Be5SiC2N2 [Pmmn] by HSE06 → computed band gap 1.83 eV
Sr4BiSbTe [I2_12_12_1] by HSE06 → computed band gap 1.82 eV
barium strontium titanium fluoride (BaSrTiF6) [P4/nmm] by r2SCAN+U → computed band gap 1.09 eV
silver titanium niobium oxide (AgTiNbO5) [C2/m] by r2SCAN → computed band gap 2.11 eV